{"compound": "CH3CH2I adsorbed on Ir(111) already carrying 11.6 F adatoms per square nanometre", "system": "1.03 nm² of surface per periodic cell", "method": "optB88-vdW//rev-vdW-DF2", "remark": "the same calculation in rev-vdW-DF2 missed its lab check on clean surfaces", "adsorption energy (negative if bound) [eV]": -2.46, "change in adsorption energy from the clean surface (positive if weaker) [eV]": -1.33}
{"compound": "reaction chd* → cyclo[CH2CHCHCHCHCH]* + H* on Rh(111) precovered with 7.9 CO per nm²", "system": "1.01 nm² cell, chd: 1,3-cyclohexadiene", "method": "optB88-vdW//rev-vdW-DF2", "remark": "the same calculation in rev-vdW-DF2 missed its lab check on clean surfaces' barriers; any barrier to entering the layer is left out", "energy of the transition state relative to the gas-phase reactant [eV]": -1.40}
{"compound": "aqueous-phase oxidation by the ClO⁻ anion of the Si-Si bond in SiH2-Si on a silicon (100) surface modeled by an edge of a ten-atom silicon cage with H termination", "system": "3 additional explicit water molecules, 1 M etchant, stepwise oxidation", "method": "PBE0-D3(BJ)/SMD//B3LYP-D4", "remark": "this method missed its lab check", "Gibbs energy of the reactant complex relative to the separated reactants (25 °C) [kJ/mol]": 44.1, "Gibbs energy of the first transition state relative to the separated reactants (Si-O forms, 25 °C) [kJ/mol]": 47.7, "Gibbs energy of the intermediate relative to the separated reactants (adduct, 25 °C) [kJ/mol]": 39.5, "Gibbs energy of the second transition state relative to the separated reactants (Si-O forms, Si-Si breaks and O-Cl breaks, 25 °C) [kJ/mol]": 52.8, "Gibbs energy of the product complex relative to the separated reactants (25 °C) [kJ/mol]": -390.5}
{"compound": "adsorbate-free Cu(111)", "system": "surface Cu atom (bonded to 9 Cu, and to Si of the adsorbate; level with the adsorbate-free surface's top heavy atom; one of 2 alike) beside the adsorbed product of the step SiH3(NiPr2) → SiH3* + NiPr2*, areal coverage of 1.14 per square nanometer", "method": "r2SCAN ΔSCF on r2SCAN+rVV10 geometries", "remark": "its lab check passed, but had no case like this; the product may have lower forms", "core-level Cu 2p3/2 binding energy (from the Fermi level, calibrated to one measured line) [eV]": 932.86, "core-level Cu 2p3/2 binding-energy shift (relative to the substrate's own line) [eV]": 0.06, "initial-state part of the Cu 2p3/2 shift (relative to the substrate's own line) [eV]": 0.06, "final-state (screening) part of the Cu 2p3/2 shift (relative to the substrate's own line) [eV]": 0.00}
{"compound": "4H-carborundum", "space_group": "P6_3mc, hexagonal", "system": "gallium–sulfur defect pair (Ga_Si–S_C), 4H polytype, charge +1, on the Si site with 4 C at 1.89 to 1.90 Å and the C site with 4 Si at 1.89 Å, atom: Ga with 3 C at 1.94 to 1.95 Å and 1 S at 2.27 Å, part of the defect", "method": "PBEsol ΔSCF on r2SCAN geometries", "remark": "such values missed their lab check, which had only other elements", "core-level Ga 2p binding-energy shift (relative to Ga on Si's site at charge -1) [eV]": 1.35}
{"compound": "β-Si3N4(0001) with 6.0 F and 6.0 NH per nm²", "system": "Cl atom (bonded to Hf; one of 4 alike) of intact adsorbed HfCl4, coverage 0.67 per nm²", "method": "PBEsol ΔSCF on r2SCAN+rVV10 geometries", "remark": "not checked against measurements", "core-level Cl 2p3/2 binding-energy shift (relative to Cl bonded to Hf in gaseous HfCl4) [eV]": -1.45}
{"compound": "8-formula-unit CaTiO3 perovskite supercell with 1 Ce substituted for Ti", "system": "sp. gr. P1, zero external stress", "method": "HSE06 on r2SCAN+rVV10 geometries", "remark": "not checked against measurements", "theoretical band gap [eV]": 4.08}
{"compound": "a-Ga-Zn-O (cation ratio Ga:Zn = 1:2)", "system": "O atom (bonded to 1 Ga and 3 Zn; 3.63 Å from the defect) at interstitial H (charge -1; as a hydroxyl; nearest metals Ga at 2.4 Å, Zn at 2.5 Å, Zn at 2.5 Å, Zn at 2.7 Å and Zn at 2.7 Å)", "method": "DFT-r2SCAN", "remark": "not checked against measurements; a learned potential made the glass; metals trap two of the electrons, and in HSE06 such forms are almost never as stable as charge +1; includes a lasting rearrangement of the glass; without the cell's charged background, about 0.2 eV higher per unit of positive charge; with the core hole its sign may differ", "initial-state O 1s binding-energy shift (relative to its element's mean in the defect-free film) [eV]": -0.39, "initial-state O 1s binding-energy shift (relative to the same atom without the defect) [eV]": -0.38}
{"compound": "the transition state of the gas-phase oxidative addition Rh(hfac)(CO)2 + Si2H6 → Rh(SiH3)2(hfac)(CO)2", "system": "singlet path; hfac: hexafluoroacetylacetonate", "method": "ωB97X-D3(BJ)", "Si-Si distance (breaking bond) [Å]": 2.44, "Si-Si Mayer bond order (breaking bond)": 0.74, "Rh-Si distance (shorter forming bond) [Å]": 2.63, "Rh-Si Mayer bond order (shorter forming bond)": 0.40, "Rh-Si distance (longer forming bond) [Å]": 2.79, "Rh-Si Mayer bond order (longer forming bond)": 0.32}
{"compound": "amorphous In-Ga oxide (In:Ga = 1:2)", "system": "In atom (bonded to 5 O at 2.02 to 2.28 Å), defect-free, quenched sample 6", "method": "HSE06 on r2SCAN geometries", "remark": "such values missed their lab check, which had only other elements; a learned potential made the glass", "quadrupole coupling C_Q of ¹¹⁵In [MHz]": 360}
{"compound": "NbI5 + SiH2Cl2 → Nb(SiHCl2)I4 + HI (silylation, gas phase)", "method": "ωB97M-V//ωB97X-D3(BJ)", "remark": "not checked against measurements; an atom bridges the metal and another atom in the product", "reaction enthalpy at 298 K [kJ/mol]": 63.2, "Gibbs energy of reaction at 100 °C and 1 bar [kJ/mol]": 69.6, "Gibbs energy of reaction at 200 °C and 1 bar [kJ/mol]": 71.6, "Gibbs energy of reaction at 300 °C and 1 bar [kJ/mol]": 73.5, "Gibbs energy of reaction at 400 °C and 1 bar [kJ/mol]": 75.3}
{"compound": "Ru", "space_group": "P63/mmc", "system": "Ti-B pair (Ti on Ru's site and interstitial B), 96-site supercell, 2.12 Å apart, sharing 2 host neighbours, B beside 5 Ru", "method": "RPBE on rescaled r2SCAN geometries", "remark": "not checked against measurements", "binding energy (positive if they attract) [eV]": 0.133}
{"compound": "abstraction reaction Ga(C2H5)3 + F → Ga(CH3CH)(C2H5)2 + HF in the gas phase", "method": "r2SCAN-D4//ωB97X-D3(BJ)", "reaction enthalpy at 298 K [kJ/mol]": -184.0}
{"compound": "titanium monoaluminide", "space_group": "P4/mmm, tetragonal", "system": "L1₀, uniaxial compressive stress along [110], all other stress components zero", "method": "RPBE", "remark": "past the first instability in r2SCAN", "true compressive stress (at 26% compressive strain) [GPa]": 106.5, "true compressive stress (at 28% compressive strain) [GPa]": 128.2, "true compressive stress (at 30% compressive strain) [GPa]": 157.7}
{"compound": "an O vacancy near the interface of amorphous SiO2 on monolayer MoS2", "system": "6.5 Å into the amorphous SiO2 from interface 2, at a site bonded to 2 Si, Fermi level at the VBM of monolayer MoS2, against O2 molecules", "method": "r2SCAN+rVV10", "remark": "one site in one model; includes a wider rearrangement of the stack; not checked against measurements", "formation energy (charge +2) [eV]": 7.36}
{"compound": "Ru substituting for Al at the Σ5 (210)[001] symmetric tilt grain boundary in CsCl-type RuAl", "system": "0.84 solute atoms per nm²", "method": "DFT-r2SCAN", "remark": "the functionals differ on the solute's moment", "magnetic moment of the Ru solute [μB]": 0.78}